Calculated properties

Q: What does r2SCAN give for LaN3Ta (space group Cm, #8)?
A: The La 5d orbital occupancy per atom is 1.4, the centre of gravity of the occupied La 5d states with respect to the top of the valence band is -2.87 eV, the La 4f orbital occupancy per atom is 0.3, the centre of gravity of the occupied La 4f states with respect to the top of the valence band is -1.45 eV, the Ta 5d orbital occupancy per atom is 2.7 and the centre of gravity of the occupied Ta 5d states with respect to the top of the valence band is -3.64 eV.

Q: What does r2SCAN give for Cu7Zn4Ge (space group P-1)?
A: The Cu 3d orbital occupancy per atom is 9.8, the DOS-weighted average of E − EF over occupied Cu 3d states is -3.45 eV, the Zn 3d orbital occupancy per atom is 10, the DOS-weighted average of E − EF over occupied Zn 3d states is -7.90 eV, the Ge 4s orbital occupancy per atom is 1.6 and the DOS-weighted average of E − EF over occupied Ge 4s states is -9.24 eV.

Q: What does r2SCAN give for FeNi12Sb3 (space group P4/mmm, #123)?
A: The Sb 5p orbital occupancy per atom is 3.6 and the DOS-weighted average of E − EF over occupied Sb 5p states is -5.52 eV.

Q: What does r2SCAN give for Ba3Pd (space group Pnma)?
A: The Ba 5p orbital occupancy per atom is 6.0, the DOS-weighted average of E − EF over occupied Ba 5p states is -14.49 eV, the Pd 4d orbital occupancy per atom is 9.7 and the DOS-weighted average of E − EF over occupied Pd 4d states is -2.76 eV.

Task: estimate the r2SCAN result for LaPdCd2 (space group Cmcm).
Answer: La 5d orbital occupancy per atom 2.5, DOS-weighted average of E − EF over occupied La 5d states -2.18 eV, La 4f orbital occupancy per atom 0.2, DOS-weighted average of E − EF over occupied La 4f states -1.70 eV, Pd 4d orbital occupancy per atom 9.4 and DOS-weighted average of E − EF over occupied Pd 4d states -3.23 eV

Q: What does r2SCAN give for Sc2NiSn (space group P21/m)?
A: The Sc 3d orbital occupancy per atom is 1.9, the DOS-weighted average of E − EF over occupied Sc 3d states is -1.89 eV, the Ni 3d orbital occupancy per atom is 8.9, the DOS-weighted average of E − EF over occupied Ni 3d states is -2.10 eV, the Sn 5s orbital occupancy per atom is 1.4 and the DOS-weighted average of E − EF over occupied Sn 5s states is -7.98 eV.

Q: What does r²SCAN+rVV10 give for UOBr4 (space group I4/m)?
A: The U 6d orbital occupancy per atom is 1.9, the centre of gravity of the occupied U 6d states with respect to the top of the valence band is -2.86 eV, the U 5f orbital occupancy per atom is 2.6, the centre of gravity of the occupied U 5f states with respect to the top of the valence band is -1.72 eV, the O 2p orbital occupancy per atom is 4.3 and the centre of gravity of the occupied O 2p states with respect to the top of the valence band is -3.78 eV.

Q: What does r2SCAN give for half-Heusler YPdSb (space group F-43m)?
A: The Sb 5p orbital occupancy per atom is 3.8 and the centre of gravity of the occupied Sb 5p states with respect to the top of the valence band is -3.21 eV.

Task: estimate the r2SCAN result for Ca2PdRh (space group P4/mmm, #123).
Answer: Rh 4d orbital occupancy per atom 9.0, DOS-weighted average of E − EF over occupied Rh 4d states -1.49 eV, Pd 4d orbital occupancy per atom 9.7 and DOS-weighted average of E − EF over occupied Pd 4d states -2.83 eV

Task: estimate the r2SCAN result for Ca2PdPt4Si3 (space group P-4m2, #115).
Answer: Pd 4d orbital occupancy per atom 9.4, DOS-weighted average of E − EF over occupied Pd 4d states -2.99 eV, Pt 5d orbital occupancy per atom 9.1, DOS-weighted average of E − EF over occupied Pt 5d states -4.14 eV, Si 3p orbital occupancy per atom 3.0 and DOS-weighted average of E − EF over occupied Si 3p states -4.19 eV

Q: What does r²SCAN+rVV10 give for Li2Pb2S6U (space group C2/m, #12)?
A: The Pb 6s orbital occupancy per atom is 1.9, the centre of gravity of the occupied Pb 6s states with respect to the top of the valence band is -6.21 eV, the Pb 6p orbital occupancy per atom is 1.5, the U 6d orbital occupancy per atom is 2.9, the U 5f orbital occupancy per atom is 2.8 and the centre of gravity of the occupied U 5f states with respect to the top of the valence band is -1.13 eV.

Task: estimate the r²SCAN+U result for AgMo3O16P3 (space group P-1, #2).
Answer: Ag 4d orbital occupancy per atom 9.9, centre of gravity of the occupied Ag 4d states with respect to the top of the valence band -1.09 eV, Mo 4d orbital occupancy per atom 3.5, centre of gravity of the occupied Mo 4d states with respect to the top of the valence band -4.94 eV, P 3p orbital occupancy per atom 1.0 and centre of gravity of the occupied P 3p states with respect to the top of the valence band -6.37 eV